Relaxed structures from a DFT study of one H2 molecule in amorphous CaMgSi2O6

They can include metastable forms, forms that only their symmetry keeps from distorting, and reference structures, such as a clean host or a free molecule. Many lattices were held, and may come from another functional. Learned potentials proposed many of the starting structures, and made any amorphous part.

A cell of the film with one added H2 (11 Ca, 2 H, 11 Mg, 66 O and 22 Si atoms), relaxed in r2SCAN+rVV10:
112
Lattice="11.6196 -0.3585 -0.2594 -0.3562 11.3331 -0.1725 -0.2551 -0.1723 10.9692" pbc="T T T"
O 8.669 7.293 -0.189
Mg 4.057 7.779 -0.074
O 10.846 8.957 -0.134
Si 3.188 5.089 -0.05
O 11.109 6.416 0.094
Si 7.533 10.468 0.106
Ca 4.299 0.209 0.352
O 2.319 6.352 0.382
Si 10.142 7.67 0.523
O 2.719 9.219 0.491
O 6.116 11.047 0.552
Ca 10.797 -0.335 0.78
Si 1.632 2.579 0.775
O 4.421 4.979 0.997
O 2.521 1.392 1.338
O 8.407 9.918 1.334
O 8.889 4.747 1.386
O 8.024 2.216 1.694
Mg 0.84 6.335 1.683
O 0.997 3.657 1.83
O 9.869 7.595 2.125
O 4.178 7.959 2.074
Si 2.722 8.829 2.08
Si 8.05 3.736 2.322
O 6.445 4.1 2.311
Mg 6.909 0.742 2.373
Si 4.962 4.598 2.463
O 5.032 1.056 2.62
O 1.52 7.9 2.631
Mg 8.258 8.583 2.673
O 6.711 7.566 2.808
O 0.286 0.447 3.003
Mg 2.227 0.421 2.995
Mg 9.558 5.783 2.992
O 2.893 10.129 3.006
O 4.012 3.483 3.136
O -0.146 5.497 3.216
Si 5.22 7.405 3.228
Si 0.318 3.949 3.289
O 10.895 2.429 3.398
O 4.846 5.833 3.525
Si 4.529 2.067 3.762
O 8.585 4.134 3.805
O 6.705 10.911 3.763
Si 11.14 0.883 3.941
O 9.633 0.298 4.072
O 3.232 1.318 4.436
O 1.498 3.886 4.414
O 4.743 8.186 4.609
O 8.543 9.216 4.554
Ca 4.485 10.663 4.593
Si 8.067 10.824 4.618
Ca 0.508 7.731 4.682
O 9.787 6.817 4.792
O 5.642 2.337 4.898
H 1.447 10.321 5.102
Si 9.542 8.255 5.506
O 0.402 1.216 5.55
H 1.905 9.974 5.581
O 10.939 8.995 5.676
Ca 5.586 4.517 5.846
Si 1.481 4.756 5.804
O 1.823 6.309 5.798
Mg 2.16 2.021 5.88
Ca 9.056 4.648 5.934
O 7.239 6.067 6.05
O 8.144 0.07 6.247
Si 4.664 7.854 6.226
Mg 6.706 1.438 6.338
O -0.039 4.558 6.438
O 2.548 3.887 6.671
O 4.451 6.361 6.739
O 3.438 8.86 6.652
O 6.095 8.413 6.811
O 5.162 0.315 6.915
O 7.489 3.257 6.861
O 8.698 8.161 6.93
Si 7.295 7.305 7.027
Ca 0.139 11.082 7.204
O 2.659 0.945 7.498
Mg 2.8 6.113 7.826
O 5.302 3.707 8.014
Si 4.12 0.448 8.147
Si -0.147 4.806 8.098
O 9.975 4.935 8.062
Si 2.798 9.079 8.178
O 1.229 9.354 8.198
Si 6.8 3.096 8.343
Ca 8.444 -0.34 8.373
O 10.595 0.504 8.452
O 0.993 5.828 8.576
O 7.141 6.772 8.58
O 7.107 1.544 8.716
Ca 3.117 3.031 8.658
O 0.192 3.293 8.724
O 3.638 10.327 8.787
O 3.096 7.739 9.023
Si 10.876 1.852 9.292
Mg 5.605 5.244 9.393
O 4.322 1.379 9.46
O 3.631 5.147 9.485
O 7.146 3.951 9.706
O 7.086 9.184 9.834
Ca 0.739 7.82 9.919
O 9.652 2.616 9.967
Si 7.05 7.562 10.027
Ca 9.19 4.83 10.186
O 8.594 0.09 10.591
Mg 7.927 1.977 10.608
O 5.662 6.973 10.57
O 0.215 1.699 10.843
O 2.228 3.442 10.792

A cell of the film with one added H2 (11 Ca, 2 H, 11 Mg, 66 O and 22 Si atoms), relaxed in r2SCAN+rVV10:
112
Lattice="11.3417 0.0583 -0.0008 0.0587 11.3937 -0.252 0.0014 -0.2526 11.0166" pbc="T T T"
Ca 4.472 11.024 -0.186
Si 7.012 3.849 0.279
O 0.444 4.924 0.391
O 3.276 9.128 0.445
O 3.66 2.104 0.517
Ca 9.743 6.082 0.684
Ca 11.153 1.54 0.898
O 7.464 6.785 0.944
Si 4.077 7.77 0.879
Ca 8.104 0.092 1.016
O 10.784 8.406 0.989
O 5.635 3.732 1.102
O 8.25 4.265 1.319
Si 4.359 2.963 1.755
O 5.421 8.307 1.815
O 3.136 7.033 1.948
Ca 1.435 9.01 1.893
O 9.152 1.886 1.973
Mg 1.493 4.435 2.001
O 0.233 11.124 2.03
Si 6.923 7.589 2.192
H 2.378 0.016 2.429
O 3.392 4.052 2.41
O 0.553 2.83 2.522
H 3.089 11.18 2.476
Si 8.586 3.24 2.561
O 7.975 8.731 2.591
O 4.803 1.665 2.664
Mg 9.91 8.505 2.744
O 6.929 0.036 2.937
O 10.05 6.491 2.91
O 7.177 3.203 3.373
O 6.457 6.696 3.521
Si 11.051 11.325 3.548
Si 5.613 0.631 3.631
O 9.693 3.869 3.646
O 1.262 5.597 3.553
Mg 3.246 5.913 3.607
Mg 4.818 8.849 3.719
O 0.395 8.126 3.763
O 9.843 10.256 3.759
Si 11.057 2.915 3.872
Si 11.324 6.595 3.905
Mg 7.898 10.141 3.959
O 4.855 10.77 4.006
O 10.421 1.436 4.304
O 3.566 7.675 4.681
O 0.864 11.118 4.672
Si 6.823 2.9 4.914
O 6.564 8.791 4.927
O 6.05 1.475 4.987
Si 6.74 7.145 5.107
O 0.473 3.258 5.222
O 3.411 5.036 5.416
Mg 9.303 4.911 5.46
O 10.915 6.211 5.459
O 5.838 3.987 5.589
O 7.986 6.343 5.7
Ca 0.205 9.265 5.723
O 8.158 3.027 5.79
O 7.792 11.011 5.812
Mg 5.784 10.541 5.883
Mg 0.432 1.403 6.069
O 5.521 6.769 6.141
Si 4.069 7.518 6.229
Si 4.384 4.16 6.325
Ca 1.338 5.024 6.252
O 3.701 2.67 6.43
O 9.408 8.78 6.407
O 4.455 9.114 6.637
Mg 8.891 1.435 6.687
Si 8.827 10.206 6.83
O 10.12 11.207 6.876
O 4.058 0.103 7.016
O 1.857 9.709 7.203
O 1.728 1.202 7.446
Si 3.28 1.501 7.445
O 10.543 2.348 7.447
O 3.141 6.988 7.436
Si 3.394 10.125 7.412
O 9.362 4.744 7.531
Ca 9.069 7.027 7.702
Ca 7.054 3.985 7.808
O 4.745 4.609 7.837
O 7.948 10.111 8.197
O 7.887 1.882 8.301
Si 10.31 3.679 8.312
O 0.409 4.363 8.653
Ca 0.214 0.041 8.864
O 3.762 1.791 8.981
Mg 3.739 5.792 9.014
O 3.621 10.12 8.987
O 7.266 7.772 9.101
Ca 2.1 8.398 9.264
Si 7.582 9.29 9.56
Si 8.65 1.884 9.712
O 9.594 3.278 9.746
O 1.93 6.227 9.711
O 10.156 7.125 9.698
O 0.19 9.434 9.813
O 6.935 4.578 10.026
Si 1.236 4.832 10.024
O 2.572 3.829 10.088
O 9.598 0.694 10.222
Si 2.764 2.206 10.202
O 1.397 1.399 10.323
Mg 6.541 6.472 10.307
Si 10.401 8.532 10.464
O 8.942 9.333 10.527
O 6.543 10.139 10.451
O 4.631 6.716 10.584
O 7.425 2.069 10.829

A cell of the film with one added H2 (11 Ca, 2 H, 11 Mg, 66 O and 22 Si atoms), relaxed in r2SCAN+rVV10:
112
Lattice="11.3417 0.0583 -0.0008 0.0587 11.3937 -0.252 0.0014 -0.2526 11.0166" pbc="T T T"
Ca 4.489 11.065 -0.197
Si 7.009 3.84 0.285
O 0.451 4.955 0.375
O 3.625 2.124 0.517
O 3.294 9.178 0.493
Ca 9.736 6.071 0.676
Ca 11.193 1.501 0.939
O 7.458 6.768 0.942
Si 4.081 7.793 0.882
Ca 8.103 0.075 1.031
O 10.792 8.423 0.98
O 5.625 3.73 1.099
O 8.248 4.248 1.327
Si 4.347 2.963 1.749
O 5.428 8.295 1.821
O 3.132 7.033 1.93
Ca 1.442 8.992 1.913
O 9.165 1.863 1.989
Mg 1.497 4.478 1.986
O 0.405 11.124 2.09
Si 6.927 7.572 2.194
O 3.391 4.054 2.421
O 0.538 2.891 2.505
O 4.795 1.636 2.614
Si 8.584 3.216 2.566
O 7.979 8.713 2.59
Mg 9.912 8.508 2.731
O 6.902 0.012 2.937
O 10.061 6.489 2.9
O 7.169 3.169 3.369
O 6.462 6.677 3.519
Si 5.578 0.612 3.611
O 1.271 5.623 3.556
Mg 3.258 5.912 3.603
Si 11.103 11.311 3.564
O 9.674 3.862 3.656
Mg 4.814 8.849 3.707
O 9.835 10.298 3.665
O 0.376 8.143 3.778
Si 11.066 2.946 3.868
Si 11.323 6.608 3.908
Mg 7.903 10.139 3.948
O 4.805 10.763 3.986
H 2.616 1.881 4.21
H 2.482 1.146 4.253
O 10.501 1.442 4.29
O 3.564 7.671 4.664
O 0.828 11.064 4.762
Si 6.812 2.871 4.912
O 6.556 8.788 4.908
O 6.005 1.461 4.97
Si 6.741 7.142 5.1
O 0.448 3.313 5.231
O 3.42 5.028 5.412
Mg 9.308 4.909 5.457
O 10.912 6.231 5.463
O 5.851 3.982 5.589
O 7.983 6.337 5.696
O 8.147 2.978 5.79
Ca 0.196 9.221 5.782
O 7.778 11.007 5.804
Mg 5.767 10.553 5.856
Mg 0.453 1.432 6.056
O 5.517 6.772 6.132
Si 4.067 7.521 6.212
Si 4.403 4.176 6.332
Ca 1.349 5.063 6.262
O 9.368 8.767 6.391
O 3.736 2.685 6.47
O 4.449 9.117 6.617
Mg 8.89 1.413 6.708
Si 8.794 10.191 6.833
O 10.088 11.181 6.906
O 4.057 0.106 7.021
O 1.862 9.718 7.233
O 1.735 1.229 7.444
O 3.129 6.992 7.412
Si 3.404 10.123 7.417
Si 3.29 1.507 7.455
O 10.546 2.33 7.453
O 9.354 4.727 7.52
Ca 9.049 7.016 7.704
Ca 7.06 3.959 7.813
O 4.77 4.641 7.838
O 7.905 10.095 8.193
O 7.893 1.864 8.322
Si 10.309 3.67 8.306
O 0.401 4.371 8.638
Ca 0.199 0.064 8.853
O 3.761 1.775 9
Mg 3.737 5.814 9
O 3.662 10.098 8.988
O 7.259 7.758 9.111
Ca 2.107 8.42 9.279
Si 7.569 9.279 9.566
Si 8.659 1.878 9.733
O 9.594 3.279 9.745
O 1.923 6.244 9.679
O 10.154 7.122 9.693
O 0.182 9.438 9.792
O 6.934 4.567 10.031
Si 1.232 4.85 10.002
O 2.57 3.846 10.057
O 9.611 0.695 10.25
Si 2.744 2.223 10.194
O 1.371 1.428 10.311
Mg 6.526 6.459 10.309
Si 10.401 8.532 10.452
O 8.94 9.331 10.517
O 6.542 10.129 10.469
O 4.615 6.754 10.57
O 7.427 2.06 10.844

A cell of the film with one added H2 (11 Ca, 2 H, 11 Mg, 66 O and 22 Si atoms), relaxed in r2SCAN+rVV10:
112
Lattice="11.3417 0.0583 -0.0008 0.0587 11.3937 -0.252 0.0014 -0.2526 11.0166" pbc="T T T"
Ca 4.473 11.036 -0.2
Si 7.003 3.836 0.28
O 0.44 4.928 0.397
O 3.644 2.09 0.524
O 3.278 9.149 0.458
Ca 9.732 6.085 0.685
Ca 11.17 1.512 0.912
Si 4.069 7.779 0.888
Ca 8.1 0.103 0.995
O 7.449 6.788 0.953
O 10.72 8.388 0.985
O 5.633 3.691 1.113
O 8.247 4.263 1.308
Si 4.348 2.939 1.768
O 5.403 8.303 1.841
Ca 1.393 8.958 1.831
O 3.113 7.026 1.934
O 9.159 1.888 1.966
Mg 1.494 4.433 2.002
O 0.242 11.101 2.043
Si 6.91 7.588 2.205
O 3.392 4.044 2.416
O 0.562 2.823 2.524
Si 8.593 3.243 2.553
O 7.956 8.737 2.595
O 4.763 1.629 2.679
Mg 9.889 8.503 2.756
O 6.947 0.074 2.921
O 10.04 6.487 2.919
H 2.924 10.434 2.896
O 7.185 3.226 3.37
H 2.398 10.562 3.429
O 6.459 6.686 3.532
Si 5.637 0.643 3.648
O 9.701 3.87 3.637
O 1.259 5.597 3.552
Mg 3.244 5.913 3.606
Si 11.044 11.317 3.552
Mg 4.8 8.865 3.742
O 0.387 8.129 3.754
O 9.834 10.254 3.771
Si 11.06 2.913 3.87
Si 11.322 6.597 3.904
Mg 7.88 10.155 3.951
O 4.952 10.767 4.066
O 10.425 1.434 4.303
O 3.567 7.662 4.689
O 0.854 11.117 4.689
Si 6.839 2.93 4.912
O 6.068 1.51 4.984
O 6.579 8.775 4.951
Si 6.742 7.133 5.118
O 0.466 3.265 5.224
O 3.412 5.026 5.417
Mg 9.315 4.908 5.46
O 10.92 6.223 5.463
O 5.851 4.009 5.599
O 7.986 6.327 5.709
Ca 0.195 9.248 5.726
O 8.175 3.045 5.787
O 7.801 11.021 5.801
Mg 5.814 10.511 5.921
Mg 0.433 1.412 6.075
O 5.521 6.757 6.153
Si 4.069 7.503 6.236
Si 4.391 4.159 6.33
Ca 1.342 5.031 6.257
O 3.725 2.66 6.434
O 9.407 8.78 6.421
O 4.452 9.1 6.645
Mg 8.891 1.439 6.682
Si 8.819 10.208 6.828
O 10.112 11.206 6.893
O 4.064 0.094 7.023
O 1.854 9.702 7.196
O 1.738 1.201 7.442
Si 3.292 1.497 7.448
O 3.135 6.974 7.44
Si 3.391 10.119 7.41
O 10.548 2.345 7.454
O 9.375 4.746 7.531
Ca 9.06 7.022 7.699
Ca 7.06 3.993 7.81
O 4.743 4.607 7.844
O 7.894 10.108 8.168
O 7.891 1.888 8.297
Si 10.318 3.68 8.315
O 0.418 4.36 8.658
Ca 0.216 0.041 8.865
O 3.763 1.787 8.989
Mg 3.737 5.784 9.027
O 3.611 10.113 8.986
O 7.256 7.762 9.098
Ca 2.1 8.392 9.256
Si 7.562 9.287 9.543
Si 8.657 1.888 9.708
O 9.592 3.286 9.745
O 1.928 6.23 9.723
O 10.156 7.124 9.68
O 0.202 9.429 9.845
O 6.912 4.572 10.034
Si 1.236 4.833 10.032
O 2.577 3.833 10.098
O 9.606 0.698 10.217
Si 2.759 2.208 10.204
O 1.387 1.41 10.314
Mg 6.531 6.471 10.314
O 6.532 10.132 10.446
Si 10.385 8.528 10.453
O 8.937 9.346 10.485
O 4.623 6.732 10.588
O 7.428 2.062 10.823

A cell of the film with one added H2 (11 Ca, 2 H, 11 Mg, 66 O and 22 Si atoms), relaxed in r2SCAN+rVV10:
112
Lattice="11.3417 0.0583 -0.0008 0.0587 11.3937 -0.252 0.0014 -0.2526 11.0166" pbc="T T T"
Ca 4.493 11.068 -0.191
Si 7.009 3.835 0.292
O 0.439 4.935 0.386
O 3.642 2.12 0.509
O 3.292 9.186 0.483
Ca 9.726 6.062 0.677
Ca 11.187 1.485 0.918
O 7.457 6.777 0.947
Si 4.088 7.812 0.891
Ca 8.093 0.085 1.024
O 10.79 8.412 0.99
O 5.636 3.71 1.119
O 8.252 4.244 1.33
Si 4.34 2.963 1.756
O 5.438 8.33 1.814
Ca 1.44 8.982 1.917
O 9.165 1.859 1.976
Mg 1.491 4.442 1.986
O 3.15 7.08 1.968
O 0.373 11.107 2.064
Si 6.926 7.592 2.192
O 3.389 4.069 2.406
O 0.55 2.842 2.495
Si 8.594 3.211 2.567
O 7.982 8.727 2.591
O 4.747 1.646 2.657
Mg 9.911 8.496 2.743
O 6.885 0.026 2.927
O 10.044 6.477 2.883
O 7.179 3.166 3.373
O 1.264 5.603 3.531
O 6.445 6.701 3.515
Si 11.101 11.308 3.549
Si 5.564 0.617 3.622
Mg 3.24 5.928 3.613
O 9.695 3.843 3.656
Mg 4.802 8.849 3.714
O 9.85 10.278 3.69
O 0.369 8.109 3.786
Si 11.079 2.908 3.859
Si 11.307 6.572 3.891
Mg 7.907 10.153 3.943
O 4.805 10.764 4.001
O 10.466 1.422 4.284
O 3.558 7.685 4.701
O 0.863 11.087 4.72
Si 6.805 2.879 4.912
O 6.56 8.803 4.91
O 6.016 1.46 4.979
Si 6.739 7.158 5.095
O 0.513 3.237 5.201
O 3.405 5.056 5.426
O 10.89 6.147 5.425
Mg 9.276 4.895 5.458
O 5.827 3.982 5.578
O 7.986 6.353 5.68
O 8.135 3.006 5.797
Ca 0.224 9.242 5.755
O 7.796 11.02 5.803
Mg 5.778 10.56 5.859
Mg 0.433 1.397 6.067
O 5.53 6.78 6.139
Ca 1.324 4.999 6.247
Si 4.083 7.534 6.242
Si 4.381 4.174 6.326
O 3.69 2.689 6.433
O 9.4 8.782 6.369
O 4.474 9.132 6.642
Mg 8.889 1.432 6.698
Si 8.828 10.205 6.816
O 10.119 11.206 6.88
O 4.061 0.121 7.014
O 1.876 9.728 7.223
Si 3.276 1.514 7.443
O 10.537 2.371 7.43
Si 3.414 10.141 7.419
O 1.724 1.217 7.451
O 9.334 4.751 7.537
O 3.177 7.012 7.466
H 0.502 7.283 7.482
Ca 9.029 7.041 7.685
Ca 7.041 3.959 7.824
O 4.751 4.62 7.838
H 0.184 7.165 8.158
O 7.961 10.09 8.188
O 7.89 1.865 8.315
Si 10.297 3.692 8.31
O 0.392 4.387 8.652
Ca 0.219 0.035 8.861
O 3.762 1.801 8.98
Mg 3.739 5.803 9.021
O 3.65 10.136 8.994
O 7.25 7.772 9.111
Ca 2.133 8.421 9.279
Si 7.58 9.291 9.559
Si 8.659 1.876 9.724
O 9.588 3.28 9.744
O 1.93 6.244 9.731
O 10.12 7.119 9.711
O 0.183 9.415 9.796
O 6.921 4.568 10.043
Si 1.23 4.846 10.022
O 2.563 3.84 10.069
O 9.614 0.692 10.232
Si 2.752 2.217 10.19
O 1.387 1.408 10.31
Mg 6.529 6.468 10.314
O 6.547 10.155 10.44
Si 10.393 8.529 10.469
O 8.937 9.334 10.533
O 4.619 6.753 10.589
O 7.429 2.058 10.839

A cell of the film with one added H2 (11 Ca, 2 H, 11 Mg, 66 O and 22 Si atoms), relaxed in r2SCAN+rVV10:
112
Lattice="11.3417 0.0583 -0.0008 0.0587 11.3937 -0.252 0.0014 -0.2526 11.0166" pbc="T T T"
Ca 4.434 11.022 -0.172
Si 7.072 3.838 0.34
O 0.347 5.275 0.408
O 3.241 9.193 0.539
O 3.749 2.071 0.582
Ca 9.663 6.156 0.762
Si 4.084 7.834 0.892
Ca 8.063 0.104 1.045
Ca 11.241 1.348 0.961
O 7.408 6.801 1.005
O 10.709 8.439 1.045
O 5.716 3.702 1.197
O 8.325 4.242 1.362
Si 4.383 2.992 1.808
Mg 1.501 4.499 1.845
O 3.14 6.989 1.87
O 5.395 8.363 1.87
Ca 1.412 8.916 1.942
O 9.218 1.833 1.991
Si 6.899 7.644 2.239
O 0.438 11.044 2.157
O 0.583 2.873 2.404
O 3.4 4.115 2.369
Si 8.679 3.195 2.589
O 7.958 8.791 2.604
O 4.748 1.753 2.812
Mg 9.887 8.534 2.823
O 6.863 0.068 2.957
O 9.964 6.524 3.005
O 7.265 3.141 3.392
O 1.219 5.614 3.46
Mg 3.21 5.905 3.563
O 6.457 6.746 3.56
Si 11.142 11.302 3.623
Si 5.572 0.674 3.693
O 9.776 3.843 3.675
Si 11.193 2.937 3.821
O 0.359 8.117 3.839
Mg 4.808 8.936 3.758
O 9.854 10.314 3.767
Si 11.296 6.576 3.928
Mg 7.899 10.207 3.975
O 4.802 10.836 4.078
O 10.568 1.456 4.269
O 3.531 7.698 4.604
O 0.87 11.084 4.825
Si 6.84 2.911 4.923
O 6.568 8.854 4.95
O 6.075 1.483 5.054
O 0.68 3.24 5.138
Si 6.731 7.207 5.136
O 3.399 5.075 5.406
O 5.825 4.025 5.497
Mg 9.27 4.941 5.471
O 10.936 6.146 5.486
O 7.961 6.391 5.744
O 8.146 3.068 5.836
Ca 0.219 9.232 5.817
O 7.803 11.054 5.83
Mg 5.774 10.631 5.918
Mg 0.481 1.455 6.074
O 5.479 6.85 6.137
Si 4.02 7.583 6.155
Si 4.405 4.206 6.284
Ca 1.354 4.988 6.315
O 3.726 2.72 6.485
O 9.405 8.81 6.453
O 4.37 9.197 6.516
Mg 8.902 1.46 6.704
Si 8.808 10.236 6.866
O 10.094 11.237 6.951
O 4.04 0.172 7.161
O 10.538 2.455 7.341
O 1.827 9.805 7.342
O 3.095 7.083 7.377
O 1.703 1.314 7.529
Si 3.26 1.589 7.528
Si 3.396 10.142 7.465
O 9.307 4.788 7.576
Ca 9.036 7.055 7.745
O 4.811 4.694 7.776
Ca 7.071 3.974 7.851
O 7.875 10.124 8.2
O 7.922 1.878 8.339
Si 10.291 3.716 8.299
O 0.384 4.405 8.652
Ca 0.247 -0.045 8.875
Mg 3.877 5.981 8.888
O 3.756 9.943 8.999
O 3.7 1.964 9.06
O 7.254 7.783 9.131
Ca 2.109 8.362 9.333
O 2.1 6.054 9.641
Si 7.549 9.31 9.579
Si 8.702 1.87 9.743
O 9.649 3.254 9.744
O 10.135 7.145 9.725
H 4.482 4.16 9.94
O 0.205 9.401 9.873
O 6.984 4.58 10.092
Si 1.162 4.838 10.063
O 9.652 0.681 10.249
Mg 6.556 6.483 10.347
Si 2.703 2.046 10.355
O 1.604 0.902 10.458
O 2.073 3.525 10.516
H 4.265 4.55 10.538
O 4.663 6.907 10.538
Si 10.373 8.541 10.504
O 8.927 9.368 10.521
O 6.523 10.153 10.489
O 7.479 2.064 10.864

A cell of the film with one added H2 (11 Ca, 2 H, 11 Mg, 66 O and 22 Si atoms), relaxed in r2SCAN+rVV10:
112
Lattice="11.3417 0.0583 -0.0008 0.0587 11.3937 -0.252 0.0014 -0.2526 11.0166" pbc="T T T"
Ca 4.552 11.056 -0.219
Si 6.94 3.816 0.235
O 3.667 1.982 0.339
O 0.431 4.929 0.351
O 3.334 9.192 0.448
Ca 9.729 6.046 0.649
Ca 11.132 1.566 0.844
Ca 8.207 11.383 0.774
O 7.51 6.837 0.871
Si 4.105 7.814 0.89
O 10.845 8.412 0.938
O 5.56 3.655 1.047
O 8.162 4.256 1.288
Si 4.28 2.828 1.622
O 5.463 8.304 1.819
O 9.107 1.876 1.926
Ca 1.462 9.048 1.87
Mg 1.441 4.416 1.969
O 3.137 7.139 1.982
O 0.289 11.151 1.972
Si 7.011 7.659 2.124
O 3.249 3.843 2.256
O 8.029 8.852 2.446
O 4.727 1.52 2.519
O 0.451 2.852 2.48
Si 8.508 3.215 2.516
Mg 9.947 8.522 2.677
O 6.912 0.036 2.912
O 10.027 6.511 2.881
H 4.74 5.004 3.005
O 7.097 3.155 3.324
H 5.184 5.505 3.348
O 1.233 5.597 3.504
O 6.703 6.767 3.482
Si 11.078 11.333 3.482
Si 5.558 0.59 3.562
O 9.596 3.857 3.615
Mg 3.139 6.086 3.684
O 0.408 8.119 3.732
Mg 4.836 8.846 3.699
O 9.874 10.262 3.678
Si 10.967 2.911 3.83
Si 11.302 6.597 3.879
Mg 7.935 10.177 3.91
O 4.813 10.741 3.958
O 10.384 1.413 4.254
O 0.879 11.128 4.613
O 3.566 7.766 4.738
O 5.951 1.459 4.924
Si 6.742 2.88 4.869
O 6.624 8.838 4.878
Si 6.834 7.201 5.08
O 0.36 3.259 5.19
Mg 9.284 4.891 5.44
O 3.335 5.127 5.443
O 10.906 6.197 5.431
O 5.759 3.983 5.524
O 8.026 6.36 5.722
Ca 0.263 9.277 5.679
O 8.072 3.008 5.756
Mg 5.799 10.61 5.818
O 7.82 11.048 5.768
Mg 0.341 1.372 6.029
O 5.57 6.8 6.051
O 3.572 2.725 6.321
Si 4.32 4.191 6.28
Ca 1.267 4.939 6.261
Si 4.151 7.584 6.259
O 9.442 8.792 6.328
Mg 8.848 1.441 6.661
O 4.568 9.174 6.66
Si 8.86 10.213 6.764
O 10.149 11.223 6.804
O 4.042 0.148 6.925
O 1.931 9.678 7.142
Si 3.213 1.524 7.327
O 1.675 1.171 7.361
O 10.5 2.344 7.429
Si 3.441 10.167 7.377
O 9.337 4.73 7.511
O 3.297 7.067 7.516
Ca 9.129 7.032 7.659
Ca 7.015 3.987 7.772
O 4.718 4.595 7.793
O 7.996 10.097 8.138
O 7.856 1.877 8.276
Si 10.277 3.667 8.304
O 0.386 4.345 8.629
Ca 0.203 0.027 8.828
O 3.704 1.858 8.84
Mg 3.75 5.769 9.023
O 7.29 7.756 9.036
O 3.631 10.221 8.958
Ca 2.191 8.414 9.234
Si 7.629 9.269 9.498
Si 8.615 1.864 9.691
O 9.559 3.266 9.736
O 1.918 6.23 9.653
O 10.178 7.066 9.677
O 0.221 9.38 9.71
O 6.856 4.568 10.001
Si 1.227 4.837 9.988
Si 2.729 2.206 10.09
O 2.573 3.842 10.056
O 9.573 0.676 10.19
O 1.331 1.458 10.227
Mg 6.541 6.483 10.265
Si 10.448 8.488 10.405
O 6.599 10.11 10.406
O 8.994 9.297 10.454
O 4.626 6.73 10.602
O 7.381 2.047 10.791

A cell of the film with one added H2 (11 Ca, 2 H, 11 Mg, 66 O and 22 Si atoms), relaxed in r2SCAN+rVV10:
112
Lattice="11.9665 0.1064 -0.1152 0.1009 10.9132 -0.0262 -0.1137 -0.0254 11.558" pbc="T T T"
Ca 3.442 1.021 0.135
Ca 7.068 3.697 0.111
O 10.805 7.518 0.073
O 8.94 1.502 0.338
O 2.125 6.485 0.716
Si 10.325 8.925 0.699
H 0.237 4.085 0.926
O 5.457 2.091 1.096
O 8.792 5.055 1.108
Si 5.108 8.86 1.179
Si 1.129 9.758 1.192
O 3.152 3.249 1.266
H 0.748 4.492 1.298
O 11.53 9.652 1.509
O 4.409 10.293 1.463
O 1.595 0.306 1.586
O 5.591 4.668 1.688
O 4.293 7.596 1.718
Si 4.69 3.346 1.811
O 9.141 8.683 1.79
Mg 5.967 0.447 1.913
O 6.543 9.12 1.932
Si 9.039 1.455 1.994
Si 2.716 7.208 2.027
O 1.98 8.709 2.154
O 7.949 0.209 2.344
O 8.288 2.862 2.4
Ca 1.303 2.306 2.538
Si 8.959 4.404 2.559
Si 7.99 9.46 2.584
O 10.419 1.224 2.698
O 10.534 4.239 2.971
O 2.508 6.436 3.384
O 4.774 3.209 3.482
Mg 6.107 4.901 3.661
Ca 3.08 10.175 3.651
O 5.404 0.647 3.805
O 8.187 5.072 3.824
O 7.88 9.208 4.142
O 2.913 1.554 4.197
Si 4.487 1.858 4.357
O 5.899 6.648 4.367
O 0.355 2.748 4.465
Si 11.039 3.803 4.467
O 4.69 8.966 4.632
Ca 10.706 0.848 4.936
Mg 6.271 10.111 4.858
Mg 2.057 7.185 5.049
Ca 7.998 7.1 5.143
O 11.472 5.189 5.23
O 9.898 3.034 5.324
Si 5.018 7.548 5.332
O 2.003 9.059 5.32
O 6.364 4.166 5.513
O 0.869 0.515 5.755
Mg 1.792 2.19 5.846
Mg 8.297 3.974 5.817
O 4.8 2.116 5.927
O 11.466 9.533 5.854
O 3.766 6.767 6.039
O 1.915 4.192 6.273
Si 1.044 9.927 6.277
O 9.373 8.079 6.448
Si 0.623 5.13 6.524
Si 5.935 3.079 6.609
O 6.105 7.981 6.563
O 9.394 10.856 6.558
O 1.079 6.656 6.697
O 6.348 10.572 6.722
Si 10.137 9.441 6.839
Mg 3.552 5.005 6.877
O 7.322 2.425 7.106
O 8.677 5.156 7.375
Si 5.757 9.289 7.518
Mg 7.771 0.562 7.586
O 5.003 3.846 7.735
O 2.35 1.845 7.755
O 11.756 4.78 7.766
O 4.185 9.332 7.838
O 1.497 9.818 7.856
Ca 10.383 6.93 8.049
Ca 2.607 7.715 8.08
O 10.676 9.171 8.343
Mg 3.093 0.042 8.539
O 11.719 1.893 8.646
Ca 9.715 2.942 8.742
O 6.395 5.851 8.698
Si 7.972 5.436 8.842
O 3.713 5.735 8.768
O 6.597 9.339 8.934
Si 1.329 2.056 8.993
Si 5.112 4.928 9.018
O 8.666 0.868 9.346
Ca 11.935 10.578 9.435
Si 0.278 4.753 9.465
O 8.811 6.599 9.581
O 1.463 3.61 9.681
O 0.917 6.223 9.676
O 8.078 4.105 9.774
O 4.586 0.097 9.983
O 1.852 0.928 10.045
O 10.923 4.602 10.205
Si 5.86 9.957 10.251
O 5.065 4.198 10.429
Si 8.508 0.268 10.813
Ca 2.992 4.873 11.043
O 9.685 9.98 11.122
O 7.071 10.689 11.131
Mg 9.636 5.81 11.166
Mg 0.622 7.305 11.237
O 5.323 8.693 11.151
O 1.086 9.222 11.208
